Computed values

PBEsol predicts that the band of the C-H stretch of CH3 bonded to three Mo (the lower in wavenumber of 2 such; one mode per cell) at the reacting site after the step Pt(MeCp)Me3 → Pt(MeCp)Me2* + Me* on clean Mo(110) (1.1 nm² surface cell) (remark: not checked against measurements; other bonds also changed, which the equation doesn't show; the product may have lower forms) has an infrared intensity I⊥ (per cell, field perpendicular to the surface plane) of 0.3 km/mol.

PBEsol gives the band of the Si-H stretch of SiH bonded to two Ge and Si (one mode per cell) at the reacting site before the step Cl* + H* → HCl(g) (at neighbouring atoms of two dimers in one row (Si-Cl and Si-H)) on otherwise clean Si0.25Ge0.75(001)-2×1 (2.5 nm² surface cell) (remark: not checked against measurements; rough, from few k-points) a per-cell infrared absorption intensity summed over x and y in the surface plane of 5.6 km/mol.